PbHg2SeTe2 [P3m1] / r²SCAN (remark: doubtful: the gap is so narrow that the bands may be inverted) / harmonic average of the effective mass of holes over crystal directions: 0.410 m₀
Br4 In1 Na2 Tl1 [Imma] / SCAN / harmonic average of the effective mass of holes over crystal directions: 1.934 m₀